Simulation summary

bare TiN(100) surface, surface Ti atom (bonded to 5 N, and to S of the adsorbate; 0.1 Å below the adsorbate-free surface's top heavy atom) beside intact adsorbed H2S, coverage 0.86 per nm²; PBEsol ΔSCF on r2SCAN+rVV10 geometries (remark: its lab check passed, but had no case like this; its calibration, in a metal, may not carry over); Ti 2p3/2 core-level binding energy relative to E_F (calibrated against one experimental peak): 454.80 eV